Compound; Case; Functional; Remark; Molecular E_ads, negative for exothermic adsorption [eV]
β-Si3N4(0001) with 6.0 OH and 6.0 NH per nm², carrying the product of O-H* + MoF6 → O-MoF5* + HF; H2 adsorbed, 1.50 nm² cell; r2SCAN+rVV10; "not checked against measurements; the slab has a lower form"; -0.06